First-principles data

rev-vdW-DF2 gives the bond-breaking step NH₃* → NH₂* + H* on oxygen-precovered ruthenium (0001), 11.8 O nm⁻² (surface cell area 1.02 nm²) (remark: this method missed its lab check on clean surfaces' barriers; any barrier to entering the layer is left out) an energy of the transition state relative to the gas-phase reactant of 0.28 eV.

r2SCAN predicts that a Zn atom (bonded to 5 O at 1.94 to 2.19 Å) in amorphous InGaZnO4 (cooled at 270 K/ps) (defect-free, quenched sample 8) (remark: such values missed their lab check; a learned potential made the glass) has a quadrupole coupling C_Q of ⁶⁷Zn of -22.8 MHz and a field-gradient asymmetry η of 0.67.

r2SCAN+rVV10 predicts that the etch step *Hf + *OH + HF(g) → *Hf-F + H2O(g) (HF turning OH into H2O; once the site has reacted with 1 HF) on unmodified (001) face of monoclinic-phase HfO₂ (1.06 nm² surface cell) (remark: not checked against measurements; a better way to the gas may need less; the surface is metastable, as it has a lower form) has a desorption energy of the gaseous product of 1.93 eV.

PBE0-D3(BJ) on r2SCAN+rVV10 geometries gives the reaction Si-O + NH3 → Si-NH2 + H-O of one molecule with one Si-O bond in amorphous organosilicate dielectric (SiCOH) with a CH₂ bridge fraction of 0.25 (model composition Si₃₂C₁₆O₄₈H₃₂) (single 1.62 Å bond picked for low TS energy, attacked Si 4-fold coordinated by O, leaving O 2-fold coordinated by Si, bond angle at that O 162°) (remark: the same calculation in r2SCAN+rVV10 missed its lab check on reaction energies; the glass is a bond-switching model) a reaction energy (from the free gas and the empty glass, negative if favourable) of 0.20 eV.

detailed balance with unit sticking on r2SCAN+rVV10//rev-vdW-DF2 gives cyclo[CH(SiH₃)CHCHCHCH] adsorbate on the Ni-terminated δ-Ni₂Si(100) facet (axes b < a < c) (remark: the same calculation in rev-vdW-DF2 missed its lab check on binding energies) a log10 of the desorption rate constant in s⁻¹ (200 °C) of -17.5, a log10 of the desorption rate constant in s⁻¹ (300 °C) of -11.0 and a log10 of the desorption rate constant in s⁻¹ (400 °C) of -6.5.

r2SCAN+rVV10//rev-vdW-DF2 predicts that CH₃CHC on the mixed nitrogen/titanium-terminated TiN (100) surface (remark: the same calculation in rev-vdW-DF2 missed its lab check) has a formation energy (against CH4(g) and H2(g)) of 4.08 eV.

HSE06 gives a regular C-C bond with added F near the interface of SiO2 on the polar faces of 4H-SiC (model 4) (interface 1 (SiO₂ on the silicon face, (0001), of 4H-SiC), 1.1 Å into the 4H-SiC) (remark: one site in one model; the passivant doesn't stay bonded at the defect; the defect moves or rebonds away from this site) a net spin moment (charge state 0) of 1 μB, a length of the F atom's shortest bond, to H (charge state 0) of 0.938 Å, an intrinsic atomic orbital (IAO) charge of the F atom (charge state 0) of -0.51 e and a largest Hirshfeld spin of one atom, on C (charge state 0) of 0.57 μB.

ωB97M-V/SMD//B3LYP-D4 gives SiH₂(OH)-SiH₂CH₃(aq) (reactant state, dash marks the bond to be attacked) a Si-Si Wiberg bond order (bond to the leaving group) of 0.95, an intrinsic atomic orbital charge on the central Si of 0.85 e, an intrinsic atomic orbital charge on the leaving Si of 0.59 e, a HOMO energy of -9.554 eV and a LUMO energy (may be a diffuse state) of 0.855 eV.

PBE0-D3(BJ)//ωB97X-D3(BJ) predicts that the gas-phase dissociative ionization e⁻ + CoCl2(NHMe2) → CoCl2⁺ + HNMe2 + 2 e⁻ (remark: not checked against measurements) has a thermochemical threshold energy at 0 K of 11.72 eV.

a mean-field microkinetic model on r2SCAN+rVV10//rev-vdW-DF2 (worse than guessing on published processes) predicts that thermal ALD of rhodium on Rh(111) with Rh(CH₂CHCH₂)(CO)₂ as the precursor and 1,3-cyclohexadiene as the co-reactant (doses: 10 Pa for 2 s then 100 Pa for 10 s, with 5 s purges, chd: 1,3-cyclohexadiene) (remark: this model missed its lab check; the model has no sink for the precursor's carbon, so any that stays limits growth; the slab's lower magnetic state isn't used) has a lowest temperature of the ALD window (scanned from 50 to 400 °C) of 125 °C.

RPBE predicts that bare TaC(100) has a work function of 3.4 eV.

rev-vdW-DF2 predicts that *PH₃ → *PH₂ + *H on Mo₃Si(110) (Si-terminated) (remark: not checked against measurements) has a reaction energy (each species adsorbed separately) of 0.16 eV.

LAK with a full core hole on r2SCAN geometries gives an O atom (neighbours In at 2.12 Å (which has 5 O), In at 2.15 Å (5 O), In at 2.20 Å (5 O), In at 2.27 Å (6 O)) in amorphous indium gallium oxide with an atomic In:Ga ratio of 3:1 (defect-free, melt-quenched sample 4, broadened by 1 eV, energy scale aligned to the experimental peak of ZnO) (remark: such values missed their lab check; a learned potential made the glass) an onset of the O K-edge absorption (where the cross-section reaches 0.25 Mb) of 531.72 eV, a centroid of the O K-edge absorption (over 528 to 548 eV) of 538.19 eV, a peak energy of the O K-edge absorption (1st of 3 peaks) of 533.1 eV, a peak energy of the O K-edge absorption (2nd of 3 peaks) of 535.9 eV and a peak energy of the O K-edge absorption (3rd of 3 peaks) of 538.8 eV.

r2SCAN predicts that V_O + 2 H near the amorphous SiO₂/amorphous InGaZnO₄ interface, model 2 (at a depth of 2.3 Å in amorphous InGaZnO₄ from interface 1) (remark: one site in one model; the defect moves or rebonds away from this site; an unsure charge correction; a lower structure may be missing; the passivant doesn't stay bonded at the defect; its depth differs with its charge; not checked against measurements) has a binding energy (positive if bound) relative to 2 free H atoms (Fermi level at the VBM of amorphous InGaZnO4) of 9.22 eV, a binding energy (positive if bound) relative to 2 free H atoms (Fermi level at mid-gap of amorphous InGaZnO4) of 7.71 eV and a binding energy (positive if bound) relative to 2 free H atoms (Fermi level at the CBM of amorphous InGaZnO4) of 6.20 eV.

rev-vdW-DF2 predicts that the reaction cyclo[CH(O)CHCHCHCHCHCHCH]* + O* → cyclo[C(O)CHCHCHCHCHCHCH]* + OH* on Cu(111) has a C-H distance in the transition state (breaking bond) of 1.32 Å, a H-O distance in the transition state (forming bond) of 1.31 Å, a magnitude of the transition state's imaginary frequency (rigid slab) of 1316 cm-1, a net Bader charge on the adsorbate in the transition state of -1.37 e and a zero-point correction to the forward barrier of -0.16 eV.

ωB97M-V/SMD//B3LYP-D4 gives the second transition state of F⁻ attack on the SiGeSn model cluster SiF₃-SnH₃ in aqueous solution (Si–Sn cleavage pathway) (3 further explicit waters, etchant at 1 mol/L, associative path; at this point: Si-O forms) a Si-Sn Wiberg bond order (bond to the leaving group) of 0.85, an intrinsic atomic orbital charge on the central Si of 1.66 e, an intrinsic atomic orbital charge on the leaving Sn of 0.34 e and a Si-O Wiberg bond order (forming bond) of 0.09.